Calculations on high-pressure clinoenstatite (magnesium metasilicate) in C2/c (at 4 GPa) with HSE06 yield a lowest optical phonon at the zone centre (negative if imaginary) of 170.8 cm⁻¹.